Relaxed structures from a DFT study of P on S's site in free-standing monolayer WS2 (2H) under 2% biaxial tension

They can include metastable forms and reference structures, such as a clean host or a free molecule. Learned potentials proposed many of the starting structures, and made any amorphous part.

A slab (PS71W36, charge +2, net moment 1 μB), relaxed in r2SCAN+rVV10:
108
Lattice="19.4003 0 0 -9.7001 16.8011 0 0 0 19" pbc="T T F"
S 0.001 1.866 7.976
S 3.244 1.853 7.971
S 6.472 1.863 7.959
S 9.701 1.866 7.957
S 12.93 1.863 7.958
S 16.158 1.853 7.97
S -1.609 4.682 7.969
S 1.61 4.682 7.971
S 4.845 4.664 7.96
S 8.082 4.666 7.957
S 11.318 4.666 7.956
S 14.555 4.664 7.96
S -3.232 7.472 7.958
S 0 7.476 7.962
S 3.233 7.473 7.959
S 6.466 7.466 7.957
S 9.7 7.467 7.955
S 12.935 7.466 7.956
S -4.85 10.267 7.958
S -1.616 10.27 7.959
S 1.617 10.27 7.958
S 4.85 10.267 7.957
S 8.084 10.269 7.957
S 11.317 10.269 7.957
S -6.461 13.065 7.96
S -3.231 13.066 7.959
S 0 13.067 7.959
S 3.232 13.066 7.958
S 6.462 13.065 7.958
S 9.701 13.073 7.96
S -8.066 15.865 7.971
S -4.842 15.863 7.963
S -1.614 15.866 7.959
S 1.615 15.866 7.958
S 4.843 15.863 7.962
S 8.067 15.866 7.97
W 9.701 0 9.496
W 1.635 2.81 9.517
W 4.86 2.796 9.499
W 8.086 2.799 9.496
W 11.316 2.8 9.495
W 14.542 2.796 9.498
W 17.766 2.81 9.516
W -3.234 5.61 9.498
W 0 5.62 9.51
W 3.235 5.61 9.499
W 6.467 5.6 9.495
W 9.7 5.6 9.493
W 12.934 5.6 9.494
W -4.85 8.402 9.495
W -1.617 8.407 9.499
W 1.618 8.408 9.499
W 4.851 8.402 9.496
W 8.084 8.4 9.493
W 11.317 8.4 9.493
W -6.466 11.199 9.496
W -3.234 11.2 9.497
W 0.001 11.202 9.497
W 3.235 11.2 9.496
W 6.466 11.199 9.495
W 9.7 11.201 9.495
W -8.075 13.995 9.499
W -4.844 13.997 9.5
W -1.615 14 9.497
W 1.616 14 9.496
W 4.845 13.996 9.499
W 8.076 13.995 9.498
W -6.449 16.791 9.511
W -3.227 16.798 9.5
W 3.228 16.798 9.498
W 6.451 16.791 9.509
W 9.701 16.78 9.516
P 0 1.866 10.99
S 3.259 1.859 11.045
S 6.476 1.864 11.038
S 9.701 1.867 11.034
S 12.926 1.864 11.036
S 16.144 1.858 11.044
S -1.621 4.691 11.044
S 1.622 4.692 11.044
S 4.852 4.668 11.035
S 8.085 4.668 11.032
S 11.317 4.667 11.031
S 14.549 4.668 11.034
S -3.235 7.475 11.037
S 0 7.486 11.043
S 3.236 7.476 11.037
S 6.468 7.467 11.032
S 9.701 7.467 11.03
S 12.933 7.467 11.031
S -4.85 10.266 11.034
S -1.617 10.272 11.036
S 1.618 10.272 11.036
S 4.851 10.267 11.034
S 8.084 10.266 11.032
S 11.316 10.266 11.032
S -6.46 13.061 11.038
S -3.229 13.064 11.037
S 0.001 13.067 11.035
S 3.23 13.065 11.036
S 6.461 13.061 11.037
S 9.7 13.066 11.035
S -8.064 15.851 11.044
S -4.833 15.858 11.044
S -1.612 15.865 11.037
S 1.613 15.865 11.036
S 4.834 15.858 11.043
S 8.065 15.851 11.044

A slab (PS71W36, charge +1), relaxed in r2SCAN+rVV10:
108
Lattice="19.4003 0 0 -9.7001 16.8011 0 0 0 19" pbc="T T F"
S 0.001 1.867 7.955
S 3.242 1.854 7.966
S 6.474 1.862 7.957
S 9.701 1.864 7.954
S 12.928 1.862 7.957
S 16.16 1.853 7.966
S -1.608 4.68 7.966
S 1.61 4.68 7.966
S 4.85 4.667 7.956
S 8.085 4.666 7.954
S 11.317 4.666 7.953
S 14.552 4.667 7.956
S -3.232 7.475 7.957
S 0.001 7.479 7.96
S 3.233 7.475 7.957
S 6.467 7.468 7.954
S 9.701 7.467 7.953
S 12.935 7.468 7.954
S -4.847 10.269 7.954
S -1.615 10.273 7.955
S 1.616 10.273 7.955
S 4.849 10.269 7.954
S 8.084 10.267 7.954
S 11.318 10.267 7.954
S -6.458 13.064 7.957
S -3.227 13.066 7.955
S 0.001 13.067 7.955
S 3.229 13.066 7.955
S 6.46 13.064 7.957
S 9.701 13.068 7.957
S -8.067 15.868 7.966
S -4.839 15.862 7.96
S -1.612 15.864 7.955
S 1.613 15.864 7.955
S 4.841 15.862 7.96
S 8.069 15.867 7.966
W 0.001 0.003 9.504
W -1.613 2.799 9.504
W 1.615 2.799 9.504
W 4.858 2.796 9.493
W 8.089 2.799 9.494
W 11.314 2.799 9.494
W 14.544 2.796 9.492
W -3.232 5.608 9.492
W 0.001 5.62 9.503
W 3.234 5.608 9.493
W 6.467 5.6 9.493
W 9.701 5.6 9.493
W 12.935 5.6 9.492
W -4.85 8.405 9.494
W -1.617 8.41 9.497
W 1.618 8.41 9.497
W 4.852 8.404 9.494
W 8.084 8.401 9.493
W 11.318 8.401 9.493
W -6.463 11.198 9.494
W -3.23 11.202 9.495
W 0.001 11.204 9.496
W 3.232 11.202 9.495
W 6.465 11.198 9.494
W 9.701 11.202 9.493
W -8.075 13.997 9.493
W -4.841 13.996 9.497
W -1.613 13.999 9.496
W 1.614 13.999 9.496
W 4.843 13.996 9.497
W 8.077 13.997 9.493
W -6.449 16.791 9.503
W -3.224 16.797 9.497
W 0.001 16.799 9.495
W 3.226 16.797 9.497
W 6.451 16.791 9.503
P 0.001 1.867 11.047
S 3.246 1.863 11.032
S 6.475 1.865 11.033
S 9.701 1.866 11.036
S 12.927 1.865 11.033
S 16.156 1.863 11.032
S -1.618 4.679 11.032
S 1.62 4.679 11.032
S 4.851 4.667 11.03
S 8.085 4.667 11.032
S 11.317 4.667 11.032
S 14.551 4.667 11.029
S -3.235 7.474 11.033
S 0.001 7.485 11.038
S 3.236 7.474 11.033
S 6.468 7.467 11.032
S 9.701 7.467 11.032
S 12.934 7.467 11.032
S -4.848 10.268 11.036
S -1.616 10.273 11.037
S 1.618 10.273 11.037
S 4.85 10.268 11.036
S 8.085 10.267 11.033
S 11.318 10.267 11.033
S -6.461 13.062 11.033
S -3.227 13.064 11.037
S 0.001 13.067 11.037
S 3.229 13.064 11.037
S 6.462 13.062 11.033
S 9.701 13.067 11.03
S -8.073 15.859 11.032
S -4.833 15.859 11.038
S -1.61 15.865 11.037
S 1.612 15.865 11.037
S 4.835 15.858 11.038
S 8.075 15.86 11.032

A slab (PS71W36, charge +1, net moment 2 μB), relaxed in r2SCAN+rVV10:
108
Lattice="19.4003 0 0 -9.7001 16.8011 0 0 0 19" pbc="T T F"
S 0 1.866 7.969
S 3.244 1.853 7.965
S 6.471 1.863 7.957
S 9.701 1.866 7.957
S 12.93 1.863 7.956
S 16.158 1.853 7.964
S -1.609 4.682 7.964
S 1.61 4.681 7.966
S 4.845 4.664 7.958
S 8.082 4.665 7.957
S 11.318 4.666 7.956
S 14.555 4.664 7.957
S -3.232 7.472 7.957
S 0 7.475 7.96
S 3.232 7.472 7.957
S 6.466 7.466 7.956
S 9.7 7.467 7.956
S 12.935 7.466 7.956
S -4.85 10.267 7.957
S -1.617 10.269 7.958
S 1.617 10.269 7.958
S 4.85 10.267 7.957
S 8.084 10.268 7.956
S 11.317 10.269 7.957
S -6.461 13.065 7.957
S -3.231 13.066 7.958
S 0 13.067 7.958
S 3.232 13.066 7.957
S 6.462 13.066 7.956
S 9.701 13.073 7.958
S -8.066 15.865 7.965
S -4.843 15.863 7.96
S -1.615 15.866 7.958
S 1.615 15.867 7.957
S 4.844 15.863 7.959
S 8.067 15.866 7.965
W 9.7 0 9.497
W 1.632 2.809 9.512
W 4.858 2.796 9.498
W 8.085 2.799 9.497
W 11.316 2.799 9.496
W 14.544 2.796 9.497
W 17.769 2.809 9.512
W -3.233 5.608 9.497
W 0 5.618 9.507
W 3.234 5.608 9.498
W 6.467 5.6 9.496
W 9.7 5.6 9.494
W 12.934 5.6 9.495
W -4.85 8.401 9.496
W -1.617 8.406 9.499
W 1.617 8.406 9.499
W 4.85 8.401 9.496
W 8.084 8.4 9.494
W 11.317 8.4 9.494
W -6.465 11.2 9.497
W -3.234 11.2 9.498
W 0 11.201 9.497
W 3.235 11.2 9.497
W 6.466 11.2 9.496
W 9.7 11.201 9.496
W -8.076 13.996 9.498
W -4.845 13.997 9.5
W -1.615 14 9.498
W 1.616 14 9.497
W 4.846 13.997 9.498
W 8.077 13.996 9.497
W -6.452 16.792 9.508
W -3.228 16.798 9.5
W 3.229 16.798 9.498
W 6.452 16.792 9.507
W 9.701 16.783 9.511
P 0 1.866 10.999
S 3.254 1.859 11.044
S 6.473 1.864 11.039
S 9.701 1.867 11.036
S 12.928 1.864 11.038
S 16.148 1.859 11.043
S -1.619 4.688 11.044
S 1.619 4.688 11.044
S 4.85 4.667 11.036
S 8.084 4.667 11.034
S 11.317 4.667 11.033
S 14.551 4.667 11.036
S -3.234 7.473 11.039
S 0 7.483 11.044
S 3.234 7.473 11.039
S 6.468 7.467 11.034
S 9.7 7.466 11.033
S 12.933 7.466 11.034
S -4.85 10.266 11.036
S -1.617 10.27 11.038
S 1.618 10.271 11.038
S 4.851 10.267 11.036
S 8.084 10.266 11.034
S 11.316 10.267 11.034
S -6.461 13.063 11.039
S -3.23 13.065 11.038
S 0.001 13.067 11.037
S 3.231 13.065 11.037
S 6.462 13.063 11.038
S 9.7 13.067 11.036
S -8.066 15.854 11.044
S -4.837 15.86 11.044
S -1.613 15.866 11.038
S 1.614 15.866 11.037
S 4.837 15.859 11.043
S 8.067 15.854 11.043

A slab (PS71W36, net moment 1 μB), relaxed in r2SCAN+rVV10:
108
Lattice="19.4003 0 0 -9.7001 16.8011 0 0 0 19" pbc="T T F"
S 8.084 4.666 7.95
S 11.317 4.666 7.949
S 6.467 7.467 7.949
S 9.701 7.467 7.949
S 12.935 7.468 7.949
S 4.849 10.268 7.95
S 8.084 10.268 7.949
S 11.318 10.268 7.949
S 0.001 1.866 7.951
S 3.242 1.854 7.96
S 6.473 1.862 7.953
S 9.701 1.864 7.95
S 12.929 1.862 7.952
S 16.161 1.854 7.96
S -1.608 4.679 7.96
S 1.61 4.679 7.96
S 4.849 4.666 7.952
S 14.552 4.666 7.951
S -3.232 7.473 7.952
S 0.001 7.477 7.954
S 3.233 7.474 7.952
S -4.848 10.268 7.95
S -1.615 10.272 7.952
S 1.616 10.272 7.951
S -6.459 13.065 7.952
S -3.229 13.066 7.952
S 0 13.067 7.951
S 3.23 13.066 7.951
S 6.461 13.065 7.952
S 9.701 13.07 7.951
S -8.068 15.867 7.96
S -4.841 15.862 7.954
S -1.613 15.864 7.952
S 1.614 15.864 7.951
S 4.842 15.862 7.954
S 8.069 15.867 7.96
W 0.001 0.002 9.5
W -1.614 2.799 9.501
W 1.615 2.799 9.5
W 4.857 2.796 9.491
W 8.087 2.799 9.492
W 11.315 2.799 9.491
W 14.545 2.796 9.49
W -3.232 5.607 9.49
W 0.001 5.618 9.499
W 3.233 5.607 9.49
W 6.466 5.599 9.49
W 9.701 5.6 9.49
W 12.935 5.599 9.49
W -4.85 8.403 9.491
W -1.616 8.408 9.494
W 1.617 8.408 9.494
W 4.851 8.403 9.491
W 8.084 8.401 9.49
W 11.318 8.401 9.49
W -6.464 11.199 9.492
W -3.231 11.201 9.493
W 0.001 11.203 9.494
W 3.232 11.201 9.493
W 6.465 11.199 9.491
W 9.701 11.202 9.49
W -8.076 13.998 9.49
W -4.843 13.997 9.494
W -1.614 13.999 9.494
W 1.615 13.999 9.493
W 4.844 13.997 9.493
W 8.078 13.998 9.49
W -6.451 16.792 9.5
W -3.226 16.797 9.494
W 0.001 16.799 9.493
W 3.227 16.797 9.493
W 6.452 16.792 9.499
S 3.244 1.863 11.033
S 6.473 1.865 11.033
S 9.701 1.866 11.034
S 12.929 1.865 11.032
S 16.158 1.862 11.032
S -1.618 4.677 11.033
S 1.618 4.677 11.033
S 4.85 4.667 11.029
S 8.084 4.668 11.031
S 11.317 4.667 11.031
S 14.551 4.667 11.029
S -3.234 7.472 11.033
S 0.001 7.483 11.038
S 3.235 7.473 11.033
S 6.468 7.467 11.031
S 9.701 7.467 11.03
S 12.933 7.467 11.031
S -4.849 10.267 11.034
S -1.616 10.272 11.036
S 1.618 10.272 11.036
S 4.85 10.267 11.034
S 8.084 10.267 11.031
S 11.317 10.267 11.031
S -6.462 13.064 11.033
S -3.228 13.065 11.036
S 0.001 13.067 11.036
S 3.23 13.065 11.036
S 6.463 13.063 11.032
S 9.701 13.068 11.029
S -8.075 15.861 11.032
S -4.836 15.86 11.038
S -1.612 15.865 11.036
S 1.613 15.865 11.036
S 4.837 15.86 11.037
S 8.076 15.861 11.032
P 0 1.866 11.051

A slab (PS71W36, charge +1), relaxed in HSE06:
108
Lattice="19.3326 0 0 -9.6663 16.7425 0 0 0 19" pbc="T T F"
S 3.233 1.846 7.976
S 16.1 1.846 7.978
S -0.001 1.861 7.968
S 6.453 1.855 7.965
S 9.667 1.858 7.961
S 12.88 1.855 7.966
S -1.604 4.667 7.978
S 1.604 4.667 7.977
S 4.833 4.651 7.965
S 8.057 4.65 7.961
S 11.277 4.65 7.962
S 14.499 4.651 7.967
S 6.445 7.442 7.961
S 9.666 7.441 7.961
S 12.888 7.442 7.962
S -3.222 7.451 7.966
S 0 7.456 7.969
S 3.222 7.451 7.965
S -4.831 10.232 7.961
S -1.61 10.238 7.962
S 1.61 10.238 7.962
S 4.831 10.233 7.961
S 8.055 10.231 7.961
S 11.278 10.231 7.962
S -6.435 13.017 7.965
S -3.216 13.019 7.962
S 0 13.022 7.962
S 3.216 13.02 7.962
S 6.435 13.017 7.965
S 9.666 13.022 7.966
S -8.037 15.81 7.976
S -4.82 15.805 7.968
S -1.606 15.808 7.962
S 1.606 15.808 7.962
S 4.821 15.805 7.969
S 8.038 15.81 7.977
W -1.614 2.792 9.51
W 1.613 2.791 9.509
W 4.843 2.785 9.497
W 8.06 2.79 9.498
W 11.272 2.789 9.498
W 14.49 2.785 9.499
W -3.222 5.591 9.498
W 0 5.605 9.509
W 3.222 5.592 9.497
W 6.444 5.58 9.497
W 9.667 5.581 9.497
W 12.889 5.581 9.498
W -4.835 8.376 9.498
W -1.612 8.383 9.501
W 1.612 8.383 9.501
W 4.835 8.376 9.498
W 8.055 8.371 9.497
W 11.277 8.371 9.497
W -6.441 11.157 9.498
W -3.22 11.163 9.499
W 0 11.166 9.5
W 3.22 11.163 9.499
W 6.441 11.157 9.498
W 9.666 11.162 9.497
W -8.046 13.946 9.497
W -4.823 13.945 9.5
W -1.607 13.95 9.5
W 1.607 13.95 9.5
W 4.824 13.945 9.501
W 8.046 13.946 9.498
W -9.665 16.74 9.509
W -6.424 16.731 9.508
W -3.212 16.737 9.5
W 0 16.74 9.499
W 3.212 16.738 9.501
W 6.424 16.73 9.509
P 0 1.86 11.028
S 3.24 1.854 11.031
S 6.454 1.857 11.033
S 9.666 1.859 11.036
S 12.878 1.857 11.034
S 16.093 1.854 11.033
S -1.614 4.669 11.033
S 1.615 4.668 11.032
S 4.835 4.651 11.03
S 8.056 4.651 11.033
S 11.276 4.651 11.033
S 14.498 4.652 11.031
S 6.446 7.441 11.033
S 9.666 7.441 11.033
S 12.887 7.442 11.033
S -3.225 7.451 11.034
S 0 7.465 11.039
S 3.225 7.451 11.033
S -4.832 10.232 11.036
S -1.611 10.24 11.038
S 1.611 10.239 11.038
S 4.832 10.232 11.036
S 8.056 10.23 11.033
S 11.277 10.23 11.033
S -6.436 13.014 11.033
S -3.215 13.018 11.037
S 0 13.022 11.037
S 3.215 13.018 11.038
S 6.437 13.014 11.033
S 9.667 13.02 11.03
S -8.041 15.8 11.031
S -4.813 15.801 11.038
S -1.604 15.808 11.037
S 1.604 15.808 11.038
S 4.813 15.8 11.039
S 8.042 15.8 11.032

A slab (PS71W36, net moment 1 μB), relaxed in HSE06:
108
Lattice="19.3326 0 0 -9.6663 16.7425 0 0 0 19" pbc="T T F"
S 3.233 1.846 7.971
S 16.1 1.846 7.97
S 0 1.86 7.969
S 6.451 1.856 7.963
S 9.666 1.859 7.96
S 12.882 1.856 7.961
S 4.832 4.649 7.963
S 14.501 4.65 7.962
S -1.604 4.667 7.97
S 1.604 4.666 7.971
S 8.055 4.65 7.96
S 11.277 4.65 7.959
S -3.222 7.448 7.962
S 3.222 7.448 7.962
S 6.444 7.441 7.96
S 9.666 7.441 7.959
S 12.888 7.441 7.959
S 0 7.452 7.964
S -4.832 10.232 7.96
S -1.611 10.236 7.96
S 1.61 10.236 7.96
S 4.832 10.232 7.959
S 8.055 10.231 7.959
S 11.278 10.232 7.96
S -6.437 13.018 7.963
S -3.218 13.02 7.961
S 0 13.022 7.96
S 3.218 13.02 7.96
S 6.438 13.018 7.961
S 9.667 13.024 7.963
S -8.037 15.81 7.972
S -4.823 15.807 7.966
S -1.608 15.81 7.961
S 1.607 15.81 7.96
S 4.824 15.807 7.964
S 8.038 15.81 7.971
W 9.666 -0.002 9.498
W 1.62 2.795 9.509
W 4.842 2.786 9.498
W 8.059 2.79 9.498
W 11.274 2.79 9.497
W 14.491 2.786 9.497
W 17.712 2.796 9.508
W -3.222 5.59 9.497
W 0 5.601 9.507
W 3.222 5.59 9.498
W 6.444 5.58 9.497
W 9.666 5.581 9.496
W 12.889 5.581 9.496
W -4.834 8.374 9.497
W -1.612 8.38 9.499
W 1.612 8.38 9.499
W 4.834 8.374 9.497
W 8.055 8.371 9.496
W 11.277 8.371 9.496
W -6.442 11.159 9.498
W -3.221 11.162 9.498
W 0 11.164 9.498
W 3.221 11.162 9.497
W 6.442 11.159 9.497
W 9.666 11.162 9.497
W -8.047 13.947 9.498
W -4.826 13.947 9.501
W 4.826 13.947 9.499
W 8.047 13.947 9.497
W -1.608 13.95 9.499
W 1.609 13.95 9.498
W -6.427 16.732 9.509
W -3.214 16.738 9.501
W 3.214 16.739 9.499
W 6.427 16.732 9.507
W 9.667 16.732 9.509
P -0.001 1.86 11.014
S 3.24 1.854 11.038
S 6.452 1.858 11.036
S 9.667 1.86 11.036
S 12.881 1.858 11.034
S 16.092 1.853 11.036
S -1.614 4.67 11.037
S 1.614 4.67 11.037
S 4.834 4.651 11.033
S 8.056 4.651 11.034
S 11.277 4.651 11.033
S 14.498 4.651 11.032
S -3.224 7.449 11.035
S 3.224 7.449 11.035
S 6.445 7.441 11.033
S 9.666 7.441 11.033
S 12.887 7.441 11.033
S 0 7.46 11.04
S -4.833 10.231 11.036
S -1.611 10.237 11.037
S 1.611 10.237 11.037
S 4.833 10.232 11.035
S 8.055 10.23 11.033
S 11.277 10.23 11.033
S -6.438 13.016 11.036
S -3.217 13.018 11.038
S 0 13.022 11.037
S 3.217 13.019 11.036
S 6.438 13.016 11.035
S 9.666 13.021 11.033
S -8.041 15.8 11.037
S -4.817 15.803 11.041
S -1.605 15.809 11.038
S 1.606 15.809 11.037
S 4.816 15.802 11.039
S 8.04 15.8 11.037

A slab (PS71W36, charge -1), relaxed in r2SCAN+rVV10:
108
Lattice="19.4003 0 0 -9.7001 16.8011 0 0 0 19" pbc="T T F"
S 0.001 1.866 7.919
S 3.238 1.856 7.931
S 6.47 1.862 7.934
S 9.701 1.864 7.937
S 12.932 1.862 7.935
S 16.164 1.856 7.931
S -1.609 4.676 7.931
S 1.61 4.675 7.932
S 4.848 4.666 7.932
S 8.084 4.665 7.936
S 11.318 4.665 7.936
S 14.552 4.666 7.932
S -3.23 7.471 7.935
S 0.001 7.473 7.936
S 3.231 7.471 7.935
S 6.465 7.468 7.936
S 9.7 7.467 7.936
S 12.936 7.468 7.936
S -4.847 10.268 7.938
S -1.615 10.27 7.939
S 1.616 10.27 7.94
S 4.848 10.269 7.938
S 8.082 10.269 7.936
S 11.319 10.269 7.936
S -6.461 13.067 7.935
S -3.23 13.067 7.939
S 0.001 13.067 7.941
S 3.231 13.067 7.94
S 6.462 13.067 7.936
S 9.701 13.069 7.933
S -8.072 15.868 7.931
S -4.844 15.864 7.935
S -1.614 15.865 7.939
S 1.616 15.865 7.939
S 4.846 15.864 7.937
S 8.072 15.869 7.932
W 0.001 0.012 9.47
W -1.605 2.793 9.469
W 1.606 2.793 9.47
W 4.851 2.797 9.47
W 8.084 2.797 9.477
W 11.318 2.797 9.477
W 14.551 2.797 9.471
W -3.231 5.601 9.471
W 0 5.607 9.476
W 3.231 5.601 9.471
W 6.465 5.599 9.474
W 9.7 5.599 9.476
W 12.936 5.599 9.475
W -4.847 8.401 9.477
W -1.615 8.403 9.479
W 1.616 8.403 9.479
W 4.848 8.401 9.478
W 8.083 8.401 9.477
W 11.318 8.401 9.477
W -6.464 11.202 9.478
W -3.232 11.201 9.481
W 0.001 11.202 9.482
W 3.233 11.201 9.481
W 6.465 11.202 9.478
W 9.7 11.203 9.475
W -8.08 14.002 9.471
W -4.846 14 9.478
W -1.615 14 9.482
W 1.616 14 9.482
W 4.847 14 9.48
W 8.082 14.002 9.472
W -6.46 16.797 9.475
W -3.231 16.798 9.478
W 0.001 16.799 9.481
W 3.232 16.798 9.479
W 6.461 16.798 9.476
S 3.225 1.867 11.012
S 6.464 1.866 11.017
S 9.701 1.867 11.02
S 12.938 1.866 11.018
S 16.177 1.868 11.013
S -1.613 4.658 11.012
S 1.613 4.658 11.013
S 4.845 4.663 11.012
S 8.082 4.666 11.017
S 11.319 4.666 11.017
S 14.556 4.664 11.012
S -3.231 7.464 11.018
S 0 7.468 11.021
S 3.232 7.464 11.018
S 6.466 7.465 11.017
S 9.701 7.467 11.017
S 12.935 7.466 11.017
S -4.849 10.267 11.02
S -1.616 10.268 11.023
S 1.617 10.267 11.023
S 4.851 10.267 11.021
S 8.084 10.269 11.017
S 11.317 10.269 11.017
S -6.467 13.07 11.018
S -3.232 13.067 11.022
S 0 13.067 11.025
S 3.233 13.067 11.023
S 6.469 13.07 11.019
S 9.701 13.073 11.013
S -8.088 15.875 11.012
S -4.849 15.867 11.02
S -1.616 15.867 11.022
S 1.617 15.867 11.023
S 4.849 15.867 11.021
S 8.09 15.875 11.013
P 0 1.866 11.081

A slab (PS71W36, charge -1), relaxed in HSE06:
108
Lattice="19.3326 0 0 -9.6663 16.7425 0 0 0 19" pbc="T T F"
S 3.227 1.849 7.935
S 16.106 1.849 7.934
S 0.001 1.86 7.923
S 6.446 1.856 7.939
S 9.666 1.858 7.941
S 12.887 1.856 7.938
S 4.832 4.649 7.936
S 8.055 4.649 7.94
S 11.278 4.649 7.939
S 14.501 4.65 7.936
S -1.604 4.66 7.934
S 1.604 4.66 7.935
S -3.22 7.444 7.938
S 0 7.446 7.939
S 3.22 7.444 7.938
S 6.443 7.441 7.939
S 9.666 7.441 7.94
S 12.89 7.442 7.939
S -4.831 10.232 7.941
S -1.61 10.234 7.942
S 1.61 10.234 7.941
S 4.831 10.232 7.94
S 8.054 10.233 7.939
S 11.279 10.233 7.94
S -6.44 13.022 7.939
S -3.22 13.021 7.942
S 0 13.022 7.942
S 3.22 13.021 7.941
S 6.44 13.022 7.938
S 9.667 13.024 7.936
S -8.043 15.813 7.935
S -4.829 15.81 7.94
S -1.61 15.81 7.942
S 1.609 15.81 7.941
S 4.829 15.81 7.939
S 8.044 15.813 7.934
W 0 0.01 9.466
W 9.666 -0.002 9.478
W -1.602 2.785 9.466
W 1.602 2.785 9.467
W 4.833 2.788 9.471
W 8.055 2.788 9.476
W 11.278 2.788 9.476
W 14.5 2.788 9.47
W -3.22 5.582 9.47
W 0 5.587 9.474
W 3.22 5.582 9.471
W 6.442 5.58 9.474
W 9.666 5.58 9.475
W 12.89 5.58 9.474
W -4.831 8.372 9.476
W -1.61 8.374 9.477
W 1.61 8.374 9.477
W 4.831 8.372 9.476
W 8.055 8.371 9.475
W 11.278 8.371 9.475
W -6.442 11.163 9.476
W -3.221 11.162 9.479
W 0 11.163 9.479
W 3.221 11.162 9.478
W 6.443 11.163 9.476
W 9.666 11.164 9.474
W -8.053 13.953 9.471
W -4.83 13.952 9.478
W -1.61 13.951 9.48
W 1.61 13.951 9.479
W 4.831 13.951 9.477
W 8.054 13.953 9.47
W -6.438 16.739 9.475
W -3.22 16.74 9.478
W 3.221 16.74 9.477
W 6.439 16.739 9.474
S 3.212 1.862 11.007
S 6.441 1.86 11.012
S 9.667 1.86 11.014
S 12.892 1.86 11.011
S 16.122 1.862 11.006
S -1.607 4.64 11.006
S 1.607 4.641 11.007
S 4.828 4.648 11.007
S 8.054 4.65 11.011
S 11.279 4.65 11.011
S 14.505 4.648 11.007
S -3.22 7.438 11.012
S 0 7.442 11.014
S 3.22 7.438 11.012
S 6.443 7.44 11.011
S 9.666 7.441 11.011
S 12.89 7.44 11.011
S -4.833 10.231 11.014
S -1.611 10.232 11.016
S 1.611 10.232 11.015
S 4.833 10.232 11.013
S 8.056 10.233 11.011
S 11.277 10.233 11.011
S -6.445 13.025 11.012
S -3.221 13.021 11.016
S 0 13.022 11.017
S 3.222 13.022 11.015
S 6.446 13.025 11.012
S 9.667 13.028 11.007
S -8.062 15.821 11.007
S -4.832 15.812 11.015
S -1.61 15.812 11.016
S 1.611 15.812 11.015
S 4.832 15.812 11.014
S 8.062 15.821 11.006
P 0 1.86 11.077

A slab (PS71W36, charge -2, net moment 1 μB), relaxed in r2SCAN+rVV10:
108
Lattice="19.4003 0 0 -9.7001 16.8011 0 0 0 19" pbc="T T F"
S 0.001 1.867 7.921
S 3.237 1.858 7.93
S 6.468 1.864 7.934
S 9.701 1.864 7.936
S 12.935 1.864 7.934
S 16.166 1.858 7.93
S -1.608 4.674 7.931
S 1.61 4.674 7.931
S 4.848 4.665 7.932
S 8.084 4.666 7.934
S 11.318 4.666 7.934
S 14.555 4.665 7.932
S -3.23 7.47 7.933
S 0.001 7.471 7.935
S 3.232 7.47 7.933
S 6.465 7.468 7.935
S 9.701 7.466 7.935
S 12.937 7.467 7.935
S -4.847 10.267 7.936
S -1.614 10.269 7.937
S 1.616 10.269 7.937
S 4.849 10.267 7.936
S 8.084 10.269 7.935
S 11.319 10.269 7.935
S -6.462 13.069 7.934
S -3.231 13.068 7.938
S 0.001 13.067 7.939
S 3.233 13.068 7.938
S 6.464 13.069 7.934
S 9.701 13.07 7.93
S -8.073 15.871 7.932
S -4.846 15.865 7.934
S -1.614 15.867 7.937
S 1.616 15.867 7.937
S 4.848 15.865 7.934
S 8.075 15.871 7.932
W 0.001 0.017 9.469
W 3.24 -0.001 9.473
W 9.701 -0.001 9.476
W 16.162 -0.001 9.473
W -1.603 2.793 9.469
W 1.606 2.793 9.469
W 4.848 2.797 9.468
W 8.084 2.799 9.473
W 11.319 2.799 9.473
W 14.554 2.797 9.468
W -3.228 5.601 9.468
W 0.001 5.605 9.473
W 3.23 5.601 9.468
W 6.466 5.598 9.471
W 9.701 5.599 9.472
W 12.937 5.598 9.471
W -4.846 8.4 9.473
W -1.615 8.402 9.475
W 1.618 8.402 9.475
W 4.848 8.4 9.473
W 8.084 8.401 9.472
W 11.319 8.401 9.472
W -6.463 11.203 9.473
W -3.231 11.201 9.476
W 0.001 11.201 9.477
W 3.234 11.201 9.476
W 6.466 11.203 9.473
W 9.701 11.205 9.471
W -8.081 14.003 9.468
W -4.847 14.002 9.475
W -1.615 14.001 9.477
W 1.617 14.001 9.477
W 4.85 14.002 9.475
W 8.084 14.003 9.468
W -3.232 16.798 9.475
W 3.235 16.798 9.475
S 3.226 1.868 11.009
S 6.463 1.867 11.011
S 9.701 1.867 11.012
S 12.939 1.867 11.011
S 16.177 1.868 11.009
S -1.611 4.659 11.008
S 1.614 4.659 11.008
S 4.845 4.664 11.006
S 8.083 4.667 11.01
S 11.319 4.667 11.01
S 14.557 4.664 11.006
S -3.231 7.464 11.012
S 0.001 7.468 11.014
S 3.233 7.464 11.012
S 6.466 7.466 11.01
S 9.701 7.466 11.01
S 12.937 7.466 11.01
S -4.849 10.266 11.013
S -1.615 10.267 11.015
S 1.617 10.267 11.015
S 4.851 10.266 11.013
S 8.086 10.27 11.01
S 11.317 10.27 11.009
S -6.467 13.071 11.011
S -3.233 13.068 11.014
S 0.001 13.067 11.016
S 3.235 13.068 11.015
S 6.47 13.071 11.011
S 9.701 13.073 11.007
S -8.088 15.876 11.007
S -4.848 15.867 11.014
S -1.615 15.868 11.015
S 1.617 15.868 11.015
S 4.851 15.867 11.015
S 8.09 15.875 11.007
P 0.001 1.867 11.079
